DFT results

Formula, Space group, System, Method, Remark, Result
GaBNSb, P3m1, -, LDA, doubtful: it includes the strain energy of another functional's geometry, E_f 0.05 eV/atom
ordered Ta1.5Nb1.5Pt, Pmm2, -, TM, -, cell volume per atom 17.1 A^3/atom
Na2HgSnCl6, R3, -, r2SCAN, -, incompressibility 29 GPa
MnPd11, Immm, -, PBEsol, not the ground state, lowest zone-centre optic mode frequency (negative when imaginary) 87.70 1/cm
RbScSSe, R3m, -, HSE06, -, cell volume per atom 25.9 A^3/atom
monoclinic zinc tungstate, -, at 10 GPa, HSE06, -, distance from Zn to its farthest first-shell neighbor 2.150 Å; relative volume change -5.419 %
Y6In3O2, I4/mmm, -, PBEsol, -, "elastic tensor component C33 107.5 GPa; elastic tensor component C44 23.78 GPa; Hill-averaged Poisson ratio 0.305; longitudinal sound velocity v_l (polycrystalline) 4.450 km s⁻¹; speed of sound (shear waves, polycrystal) 2.356 km s⁻¹; Debye temperature from elastic constants 272.6 K"
Ag6InSb, I4/mmm, -, OFR2, -, DOS within ~0.2 eV of E_F 0.258 states/eV per atom